When a Pt dopant on an Al site (PtAl) in H-phase Ti2AlC (site fraction 1/8) is calculated with optB88-vdW, the density of states within about 0.4 eV of the Fermi energy is 0.522 states/eV per atom.
We ran r2SCAN on a Ta dopant on a Zr site (TaZr) (site 1 of 2) in HfZr6In in P-6m2 (dopant: Ta, 16.7%) and found that its density of states within about 0.4 eV of the Fermi energy is 0.930 states/eV per atom.
We ran r2SCAN on a neutral vacant Ir site (VIr) in W2Ru3Ir3 in P-6m2 (24 atoms per supercell) and found that its density of states within about 0.4 eV of the Fermi energy is 0.634 states/eV per atom.
When FeCoP4 in P2/m is calculated with rMS-RPBEl, the density of states within about 0.4 eV of the Fermi energy is 0.294 states/eV per atom, the spin polarization near the Fermi level is 21.87 % and the maximum site-projected spin moment is 0.141 μB.